DFT-r2SCAN run on LaBiO2S (P3m1) finished: energy of formation = -2.21 eV/atom
DFT-r2SCAN run on MgPd2Ag (Fm-3m) finished: energy of formation = -0.43 eV/atom
r2SCAN+rVV10 run on Li4CuCl5 (R3m) finished: energy of formation = -1.80 eV/atom
DFT-r2SCAN run on Sc4Sn3 (I-43d) finished: energy of formation = -0.72 eV/atom
DFT-r2SCAN run on ScTaS4 (P2) finished: energy of formation = -1.53 eV/atom
r2SCAN+rVV10 run on indium oxychloride (InOCl) (Pmmn) finished: energy of formation = -1.72 eV/atom
DFT-r2SCAN run on AuBiAs6P8 (Pnma) finished: energy of formation = -0.02 eV/atom
DFT-r2SCAN run on MoGeSi (P4/nmm) finished: energy of formation = -0.27 eV/atom
DFT-r2SCAN run on half-Heusler ScNiSb finished: energy of formation = -0.99 eV/atom
r2SCAN+rVV10 run on YTe2S (Cmcm) finished: energy of formation = -1.29 eV/atom
DFT-r2SCAN run on γ-tellurium dioxide finished: energy of formation = -1.06 eV/atom; vs experiment: TeO2 (P41212): formation enthalpy -323.42 kJ/mol (298 K)
DFT-r2SCAN run on Re2SeS3 (P-1) finished: energy of formation = -0.61 eV/atom